When a neutral vacancy on the In sublattice (site 4 of 4) in In$_{4}$GaAs$_{5}$ (Cm) (30-atom supercell, referenced to the pure elements) is calculated with DFT-PBEsol (remark: doubtful), the formation energy is 3.13 eV.
When Cs$_{2}$KCuF$_{6}$ (Fm-3m) is calculated with DFT-PBEsol, the largest spin moment on one atom is 1.121 μB.
We ran DFT-HSE06 on a substitutional vanadium impurity at the Ti site in Ti$_{4}$N$_{5}$ (I4/m) (sublattice concentration 1/16) and found that its density of states within about 0.4 eV of the Fermi level is 0.189 states/eV per atom.
When Sr$_{4}$GaBi (001) (C2/c) (slab thickness = 12.3 Å) is calculated with HSE12 (remark: doubtful: it includes the strain energy of another functional's geometry), the surface energy is 0.44 J/m2.
We ran DFT-HSE06 on La$_{2}$PTe (11-20) (R3m) (slab thickness = 8.5 Å) (remark: doubtful: it includes the strain energy of another functional's geometry) and found that its surface energy is 0.95 J/m2.
We ran DFT-r2SCAN on a substitutional Lu impurity at the Sc site in discandium carbide (Sc$_{2}$C) (P-3m1) (sublattice concentration 1/18) and found that its density of states within about 0.4 eV of the Fermi level is 0.731 states/eV per atom.
When the (11-20) surface of BeZnS2 (Cm) (5.4 Å film) is calculated with DFT-r2SCAN, the electron affinity is 3.65 eV.
When Pb2GeTeSe2 (C2/m) is calculated with PET-OMAD-S (machine-learned potential), the volume is 27.5 Å³/atom.